rev-vdW-DF2 predicts that BH2Cl adsorbed on Mo(111) (remark: this method missed its lab check on binding energies; some starts fell apart, so it may be short-lived) has a Gibbs adsorption energy within the harmonic approximation at 200 °C and 10 Pa of -1.33 eV, a Gibbs adsorption energy within the harmonic approximation at 300 °C and 10 Pa of -1.07 eV and a Gibbs adsorption energy within the harmonic approximation at 400 °C and 10 Pa of -0.82 eV. r2SCAN+rVV10//rev-vdW-DF2 gives SiCl3F/Mo3Si(110) (Si-terminated) (remark: the same calculation in rev-vdW-DF2 missed its lab check on binding energies) a Gibbs adsorption energy within the harmonic approximation at 200 °C and 10 Pa of 0.76 eV, a Gibbs adsorption energy within the harmonic approximation at 300 °C and 10 Pa of 0.99 eV and a Gibbs adsorption energy within the harmonic approximation at 400 °C and 10 Pa of 1.23 eV.